- Cu2Mn3O8 [C2/m, No. 12]: r2SCAN largest site-resolved magnetic moment 2.47 μ_B, ferromagnetic stabilization energy relative to the lowest competing magnetic order -11 meV per magnetic atom
- LiMn2O6Te [Pc, No. 7]: r2SCAN largest site-resolved magnetic moment 4.03 μ_B, spontaneous magnetization 0.00 T, ferromagnetic stabilization energy relative to the lowest competing magnetic order -25 meV per magnetic atom
- MnCo2H3 [Pmmm]: r2SCAN largest site-resolved magnetic moment 2.92 μ_B, spontaneous magnetization 1.74 T, magnitude of the spin polarisation of the Fermi-level density of states 17 %, ferromagnetic stabilization energy relative to the lowest competing magnetic order 31.7 meV per magnetic atom
- LaCo [R-3m]: r2SCAN largest site-resolved magnetic moment 1.73 μ_B, spontaneous magnetization 0.44 T, magnitude of the spin polarisation of the Fermi-level density of states 25 %, ferromagnetic stabilization energy relative to the lowest competing magnetic order 22.8 meV per magnetic atom